First-principles data

Within r2SCAN ΔSCF on r2SCAN+rVV10 geometries, a C atom (in C16H41HfN4; bonded to 2 H, N and C; one of 8 alike) of reacted Hf(NEt2)4 (turned into C16H41HfN4 (with H from the slab, on O)) on hydroxylated (1̄11) face of monoclinic-phase ZrO₂ bearing 4.5 bridging OH groups per square nanometer (adsorption density 0.56 nm⁻²) (remark: not checked against measurements; other products may be lower) is found to have a core-level C 1s binding-energy shift (relative to C bonded to 2 H, N and C in gaseous Hf(NEt2)4, a mean over 8 such atoms) of -0.37 eV, an initial-state part of the C 1s shift (relative to C bonded to 2 H, N and C in gaseous Hf(NEt2)4, a mean over 8 such atoms) of 0.26 eV and a final-state (screening) part of the C 1s shift (relative to C bonded to 2 H, N and C in gaseous Hf(NEt2)4, a mean over 8 such atoms) of -0.63 eV.
Within r2SCAN ΔSCF on r2SCAN+rVV10 geometries, a C atom (bonded to 2 H, N and C) of intact adsorbed BuNH2 on amorphous SiO₂ surface with F at an areal density of 4.1 atoms/nm² (adsorption density 0.69 nm⁻²) (remark: not checked against measurements; one small patch, and a learned potential made the glass; the surface is metastable, as it has a lower form) is found to have a core-level C 1s binding-energy shift (relative to C bonded to 2 H, N and C in gaseous BuNH2) of 1.33 eV, an initial-state part of the C 1s shift (relative to C bonded to 2 H, N and C in gaseous BuNH2) of 2.21 eV and a final-state (screening) part of the C 1s shift (relative to C bonded to 2 H, N and C in gaseous BuNH2) of -0.88 eV.
A C atom (bonded to 3 H and C; 2.5 Å above the adsorbate-free surface's top heavy atom) of intact adsorbed acetylacetone (enol) on hydroxylated (001) face of monoclinic-phase HfO₂ bearing 7.6 bridging OH groups per square nanometer (adsorption density 0.95 nm⁻²) was studied in HSE06 ΔSCF on r2SCAN+rVV10 geometries (remark: not checked against measurements; at best metastable, as a reacted form is lower), where its C 1s XPS chemical shift vs. C bonded to 3 H and one C (1.50 Å bond to its heavy neighbor) in gaseous acetylacetone equals -0.74 eV.
A C atom (bonded to 3 H and Ga; C-Ga 2.00 Å; one of 2 alike) of intact adsorbed GaMe3 on β-Si3N4(10-10) with 4.5 NH2 and 4.5 NH per nm² (coverage 0.76 per nm²) was studied in HSE06 ΔSCF on r2SCAN+rVV10 geometries (remark: not checked against measurements), where its C 1s core-level shift (CLS) referenced to C with 3 H and one Ga as bonded neighbors in the free TMGa molecule equals -1.94 eV.